{"formula": "Li4HgGeO4", "sg": "C2/m", "xc": "revTPSS", "density of states within about 0.2 eV of the Fermi level [states/eV per atom]": 0.159}
{"formula": "scandium aluminum nitride Sc2AlN3", "sg": "R3", "case": "fixed Ga2AlN3 cell", "xc": "HSE03", "theoretical smallest direct gap [eV]": 4.238}
{"formula": "ordered RuGe0.25Si0.75", "sg": "R3", "case": "-2% biaxial strain parallel to (0001)", "xc": "GGA-PBEsol", "lowest optical phonon at the zone centre (negative if imaginary) [cm⁻¹]": 153.5}
{"formula": "AuGaSeTe", "sg": "P3m1", "xc": "PET-MAD-S 1.6 (machine-learned potential)", "elastic constant C44 [GPa]": 1.04, "Poisson's ratio (Hill average)": 0.429}
{"formula": "hafnium molybdenum nitride Hf3MoN2", "sg": "Amm2", "case": "uniaxial [001] strain of +2.4%", "xc": "GGA-PBEsol", "theoretical band gap [eV]": 0.00}
{"formula": "ordered AlP0.5Sb0.5", "sg": "P4/mmm", "xc": "GGA-PBEsol", "density [g/cm³]": 4.336, "mean distance to the nearest neighbour [Å]": 2.696, "lattice constant a [Å]": 3.832, "lattice constant c [Å]": 5.391, "mean distance from the Al site to its 6 nearest neighbours [Å]": 2.705}
{"formula": "Ba4Nb2O9", "sg": "P63/m", "case": "+2.4% biaxial strain in the (0001) plane, other dimensions held", "xc": "PET-MAD-S 1.6 (machine-learned potential)", "energy relative to the unstrained cell [meV/atom]": 12.84, "mean in-plane stress, positive in tension [GPa]": 4.649}
{"formula": "TaVS5", "sg": "C2/m", "xc": "PET-MAD-S 1.6 (machine-learned potential)", "remark": "without LO-TO splitting", "top optical phonon [cm-1]": 508}